Computed values

With r2SCAN+rVV10, we obtain for the reaction EtSH → SEt* + H* (by S-H scission; EtSH = ethanethiol) on amorphous Al2O3 surface bearing 7.2 OH groups per nm² (1.11 nm² cell) (remark: one patch of a glass that a learned potential made; the slab has a lower form) a transition-state Bader charge of the reacting O atom of -1.60 e, a transition-state Bader charge of the reacting Al atom of 2.57 e, a transition-state Bader charge of the reacting S atom of -0.65 e and a transition-state Bader charge of the reacting H atom of 0.47 e.
With r2SCAN+rVV10, we obtain for the reaction O-H* + MoO2Cl2 → O-MoO2Cl* + HCl at a full inhibitor layer of (dimethylamino)trimethylsilane (bound by SiMe3(NMe2) + H* → SiC3H9* + C2H7N; 2.8 per nm²) on amorphous SiO2 with 4.1 OH per nm² (1.45 nm² cell) (remark: one patch of a glass that a learned potential made; the slab has a lower form) a transition-state Bader charge of the reacting O atom of -1.40 e, a transition-state Bader charge of the reacting H atom of 0.52 e, a transition-state Bader charge of the reacting Mo atom of 2.54 e and a transition-state Bader charge of the reacting Cl atom of -0.57 e.
Calculations on the reaction O-H* + Ru(EtCp)2 → O-Ru(EtCp)* + EtCpH (first ligand exchange) on hydroxylated monoclinic HfO2(-111) surface with terminal and bridging OH densities of 2.3 and 2.3 nm⁻², respectively (1.31 nm² cell) with r2SCAN+rVV10 (remark: the reference surface relaxed to a lower form) yield a transition-state Bader charge of the reacting O atom of -1.29 e, a transition-state Bader charge of the reacting H atom of 0.15 e and a transition-state Bader charge of the reacting Ru atom of 0.77 e.